DFT results

## oxidative addition Ni(CO)3(g) + N2H4(g) → Ni(NH2)2(CO)3(g)
ωB97X-V results
remark: a species has a lower, rearranged form; a species is a high-lying triplet, not what would really form
Hirshfeld atomic charge q(Ni) in the product: 0.14 e